Q: What does DD-PBE0 on HSE06 geometries give for a N–As defect pair (N_i–As_Si) in 4H-carborundum (space group P63mc, hexagonal) (4H polytype, charge +1, spin 1/2, on the quasi-cubic site of Si, about C1 symmetry, nucleus: Si with 1 N at 1.72 Å and 3 C at 1.84 to 1.91 Å, 2.52 Å from the atom with the most spin, mean of 2 alike) (remark: the isotropic part lacks core polarization)?
A: The ²⁹Si Fermi contact term is -72.6 MHz and the axial spin-dipolar term b of the ²⁹Si A-tensor (A∥ = a_iso + 2b) is -5.14 MHz.

Q: What does RPBE give for AsH3 on clean Mo(110) (0.89 intact molecules per nm²) (remark: at best metastable, as a reacted form is lower in r2SCAN+rVV10)?
A: The shortest interfacial As-Mo bond, adsorbate As to substrate Mo is 2.64 Å.

Task: estimate the LAK on r2SCAN geometries result for an O atom (bonded to 1 Ga and 3 Zn; 3.15 Å from the defect) at interstitial H (charge -1; as a hydroxyl; nearest metals Zn at 2.5 Å, Zn at 2.5 Å, Zn at 2.7 Å, Zn at 3.2 Å and Zn at 3.6 Å) in amorphous InGaZnO4 of low density (5.53 g/cm³) (remark: such values missed their lab check; a learned potential made the glass; it may ionize in a larger cell; metals trap two of the electrons, and in HSE06 such forms are almost never as stable as charge +1; includes a lasting rearrangement of the glass).
Answer: ¹⁷O quadrupolar coupling constant C_Q -2.37 MHz

Q: What does r2SCAN+rVV10 give for rutile TiO2 with 2 Ti replaced by Ga and 1 oxygen vacancy in a supercell of 8 formula units ((110) film commensurately strained to a IrO2 substrate, minimum-energy configuration among those examined, P1, ideal rutile axes ordered a ≤ b) (remark: this method missed its lab check; for one orientation of the dopants; the cell is polar, so this may be a frozen ferroelectric's response; r2SCAN+rVV10 missed a lab check of how strain shifts anatase's soft mode; undoped rutile TiO2 comes out much too soft)?
A: The soft-mode frequency ωs in the a direction is 86 1/cm, the ω_soft (E ∥ b) is 86 1/cm, the frequency of the c-polarised soft phonon is 73 1/cm, the Δε_soft/ε_ion along a is 0.14, the ratio of the soft-mode dielectric strength to the ionic permittivity along b is 0.28 and the soft-mode fraction of the ionic dielectric constant along c is 0.34.

Task: estimate the PBE0-D3(BJ)//ωB97X-D3(BJ) result for gaseous Ti(NEtMe) (name: (ethylmethylamido)titanium) (remark: not checked against measurements).
Answer: anion vertical detachment energy 0.60 eV

Q: What does HSE06 (relaxed in HSE06) give for interstitial O in non-crystalline In-Zn oxide of metal ratio In:Zn = 5:1 (peroxide dumbbell when relaxed at charge 0, O–In bonds of 2.16/2.24 Å at one end and 2.16/2.28 Å at the other, εF at CBM, vs. ½O2) (remark: a learned potential made the glass; not checked against measurements, and a related check on crystals missed; one site in one model)?
A: The E_form, charge state 0 is 0.60 eV.

Q: What does HSE06 on r2SCAN geometries give for an O atom (bonded to 2 In and 2 Zn at 1.98 to 2.63 Å) in amorphous In-Ga-Zn oxide (In:Ga:Zn = 2:1:2) (defect-free, quenched sample 2) (remark: such values missed their lab check; a learned potential made the glass)?
A: The ¹⁷O quadrupolar coupling constant C_Q is 3.52 MHz.

Task: estimate the ωB97X-D3(BJ) result for gaseous IrO2F2 (name: difluorodioxoiridium).
Answer: θ(O–Ir–O) 114 deg

Task: estimate the r2SCAN+rVV10 result for an N atom (bonded to H and C) of gaseous isocyanic acid (HNCO) (isolated gas-phase molecule).
Answer: N–H bond length 1.01 Å and N–C bond length 1.21 Å

Q: What does transition-state theory on r2SCAN+rVV10 give for (cyclopentadienyl)tris(dimethylamido)hafnium adsorbed on a full inhibitor layer of thiophene (bound by thiophene → C4H4S*; 2.5 per nm²) on Ru(0001) (clean surface) (1.57 nm² surface unit cell, gas-phase pressure of 10 Pa) (remark: not checked against measurements; with estimated vibrations)?
A: The log10 of the equilibrium fractional coverage of the molecular (non-dissociated) precursor state at 250 °C, ignoring its reactions is -6.5.

Q: What does hybrid DFT (HSE06) give for a vacancy–C defect pair (Vac_O–C_Al) in alpha-aluminum(III) oxide (space group R-3c, rhombohedral) (charge 0, spin 1/2, about C1 symmetry, nucleus: O with 1 C at 1.47 Å and 3 Al at 1.90 to 2.21 Å, 1.47 Å from the atom with the most spin) (remark: this charge is never the stable one)?
A: The p-projected spin magnetization within the atom's PAW sphere is 0.025 electrons.

Q: What does r2SCAN-D4//ωB97X-D3(BJ) give for gaseous Co(SiH3) (name: (silyl)cobalt) (remark: not checked against measurements)?
A: The vertical ionization energy is 7.92 eV and the adiabatic ionization energy (AIE) is 7.75 eV.

Q: What does rev-vdW-DF2//r2SCAN+rVV10 give for the etch step (*Si)SiBr3 + HBr(g) → *SiH + SiBr4(g) (HBr breaking the last Si-Si back bond; once the site has reacted with 2 HBr) on H-terminated Si(100)-(2×1) (one H per dimer atom) (A_cell = 1.18 nm²) (remark: not checked against measurements; may include the relief of strain in an etched pit)?
A: The ΣE(isolated products) − ΣE(isolated reactants) is -0.70 eV, the reaction energy from separated reactants to adsorbed products is -1.17 eV and the desorption energy of the gas-phase product is 0.47 eV.

Task: estimate the r2SCAN-D4//ωB97X-D3(BJ) result for the gas-phase dissociative ionization e⁻ + MoCpF2 → MoCpF⁺ + F + 2 e⁻ (remark: not checked against measurements; a ground state's spin is unsure).
Answer: thermochemical threshold at 0 K 11.50 eV

Q: What does r2SCAN+rVV10 give for a free-standing (101) slab of polar orthorhombic (Pca21) Hf0.5Zr0.5O2 with 8 cation layers (polar direction c, Hf/Zr/Hf/Zr plane sequence, each surface loses 3 O per 37 Å² cell and gains 2 F per O lost) (remark: not checked against measurements)?
A: The interlayer relaxation between cation layers 1 and 2 relative to the bulk (numbered from the positive polar surface) is -5.2 %, the interlayer relaxation between cation layers 2 and 3 relative to the bulk (numbered from the positive polar surface) is 15.8 %, the interlayer relaxation between cation layers 3 and 4 relative to the bulk (numbered from the positive polar surface) is -4.4 %, the interlayer relaxation between cation layers 4 and 5 relative to the bulk (numbered from the positive polar surface) is 0.9 %, the interlayer relaxation between cation layers 5 and 6 relative to the bulk (numbered from the positive polar surface) is 3.9 % and the interlayer relaxation between cation layers 6 and 7 relative to the bulk (numbered from the positive polar surface) is 3.0 %.

Task: estimate the r2SCAN+rVV10 result for a C atom (in a molecule with no bond to the surface; bonded to 3 H and N; one of 2 alike) of intact adsorbed HNMe2 on silanol-terminated SiO2 (α-cristobalite, (101) face) with 4.9 single ≡Si–OH sites per nm² (at a coverage of 0.61/nm²).
Answer: length of the shortest carbon–hydrogen bond 1.09 Å, largest bond length d(C–H) 1.10 Å, C–N bond length 1.46 Å and height along the surface normal, measured from the adsorbate-free slab's topmost heavy atom 1.4 Å

Q: What does hybrid DFT (HSE06) give for C in an interstitial position in β-gallium sesquioxide (charge +3, spin 1/2, about Cs symmetry, nucleus: Ga with 6 O at 1.92 to 2.10 Å, 4.59 Å from the atom with the most spin) (remark: this charge is never the stable one)?
A: The ⁶⁹Ga nuclear quadrupole coupling eQV_zz/h is 14.6 MHz, the nuclear quadrupole coupling asymmetry η is 0.54, the local spin population from Voronoi analysis is 0.002 electrons, the s-projected spin magnetization within the atom's PAW sphere is 0.001 electrons and the p-projected spin magnetization within the atom's PAW sphere is 0.001 electrons.

Q: What does r2SCAN-D4//ωB97X-D3(BJ) give for gaseous AsOCl3 (name: trichlorooxoarsenic) (remark: not checked against measurements)?
A: The vertical ionization energy is 11.11 eV, the adiabatic ionization energy (AIE) is 10.53 eV, the vertical electron affinity is 1.56 eV, the electron affinity (adiabatic) is 3.02 eV and the anion vertical detachment energy is 4.11 eV.

Q: What does HSE06 on r2SCAN+rVV10 geometries give for vacancy-compensated Ge-doped rocksalt GaN (Ge on 6.25% and vacancies on 2.08% of all cation sites) (σ = 0, single SQS configuration, Ga44Ge3N48) (remark: this method missed its lab check)?
A: The computed VBM–CBM gap (counting any defect levels) is 1.9 eV.

Task: estimate the DFT (PBEsol) result for the band of the O-H stretch of hydrogen-bonded OH2 bonded to Hf (3 modes per cell) on hydroxylated monoclinic HfO2(-111) slab carrying 2.3 terminal OH groups, 2.3 bridging OH groups and 2.3 H2O molecules per square nanometer (1.3 nm² per periodic cell).
Answer: ⟨d⟩ of the stretching bonds 1.039 Å

Q: What does HSE06 ΔSCF on r2SCAN+rVV10 geometries give for a C atom (bonded to 2 H, O and C; one of 5 alike) of gaseous pentaethoxotantalum (Ta(OEt)5) (isolated molecule) (remark: its lab check passed, but lacked some of these elements)?
A: The C 1s core-electron binding energy (CEBE) relative to vacuum after calibration to a single measured line is 291.72 eV and the C 1s binding energy shift relative to C bonded to 4 H in gas-phase CH4 is 0.88 eV.

Q: What does DFT (r2SCAN) give for an O atom (neighbours Ga at 1.96 Å (which has 5 O), In at 2.10 Å (6 O), In at 2.27 Å (5 O), In at 2.37 Å (4 O); 2.84 Å from the defect) at an O vacancy (charge +1; the missing O was bonded to 2 In and 1 Ga; nearest metals In at 2.0 Å, Ga at 3.1 Å, In at 3.1 Å, Ga at 3.2 Å and Ga at 3.2 Å) in amorphous In-Ga oxide (In:Ga = 1:1) (remark: not checked against measurements; a learned potential made the glass; this form is never the stable one in HSE06)?
A: The isotropic hyperfine interaction constant of the ¹⁷O nucleus is -68.7 MHz, the principal ¹⁷O HFCC (smallest in magnitude) is -59.6 MHz, the oxygen-17 principal hyperfine parameter A of intermediate magnitude is -59.6 MHz and the largest-magnitude ¹⁷O A-tensor principal component is -86.9 MHz.

Q: What does r2SCAN+rVV10 give for the reaction As-Se + H2O → As-OH + H-Se of one molecule with one As-Se bond in amorphous As2Se3 (at one 2.4 Å bond picked as typical, with the attacked As bonded to 3 Se, and the leaving Se to 1 Se and 1 As at an angle of 97° to the bond) (remark: not checked against measurements; a learned potential made the glass)?
A: The energy of the pre-reaction complex relative to the gas-phase molecule and the bare glass is -0.53 eV.

Q: What does r2SCAN+rVV10 give for the etch step (*N)2(*NH)Si(CF3) + H2O(g) → (*N)2Si(CF3)(OH) + *NH2 (H2O breaking the Si-N back bond (to *NH)) on β-Si3N4(0001) with surface densities of 6.0 NH2/nm² and 6.0 NH/nm² (1.50 nm² slab cell) (remark: not checked against measurements)?
A: The adsorption energy of the reactant in the initial state, negative when bound is -0.52 eV and the energy of the product relative to the separated reactants is 1.70 eV.